{"compound": "Ba2CaCuV2F14", "space_group": "C2/c", "method": "r2SCAN+U", "volume per atom [Å³ per atom]": 13.7}
{"compound": "Ni3Zn2Sn2", "space_group": "R3m", "method": "r2SCAN", "average Bader volume of Ni [Å³]": 13.2, "average Bader volume of Zn [Å³]": 13.1, "average Bader volume of Sn [Å³]": 19.0}
{"compound": "AgSbSCl2", "space_group": "Cmcm", "method": "HSE06", "calculated band gap Eg [eV]": 1.71}
{"compound": "BaSrLaWO6", "space_group": "P222", "method": "r2SCAN+U", "volume per atom [Å³ per atom]": 15.6}
{"compound": "Ba3CeSe7", "space_group": "Imm2", "method": "r2SCAN+rVV10", "electron density-of-states effective mass [m0]": 26, "conduction band effective density of states Nc at room temperature [cm^-3]": 3.2e+21, "energy of the next conduction band above the lowest one [eV]": 0.00, "hole effective mass mp* [m0]": 2.2, "density-of-states mass md* for holes [m0]": 6.0, "valence band effective density of states Nv at room temperature [cm^-3]": 3.7e+20}
{"compound": "CaPd5Bi2", "space_group": "Immm", "method": "r2SCAN", "nearest-neighbour Pd–Bi distance [Å]": 2.73, "nearest-neighbour Ca–Pd distance [Å]": 2.91}
{"compound": "CdIr2O6", "space_group": "P-31m", "method": "r2SCAN", "heat of formation [eV atom⁻¹]": -0.89}
{"compound": "α-Mg2P2O7", "method": "r2SCAN", "bulk-to-shear modulus ratio": 1.75, "longitudinal sound velocity [km s⁻¹]": 8.23, "sound velocity vT (shear mode) [km s⁻¹]": 4.68, "mean sound speed [km s⁻¹]": 5.20, "TD [K]": 699, "minimal lattice thermal conductivity (k_min) [W m-1 K-1]": 2.0}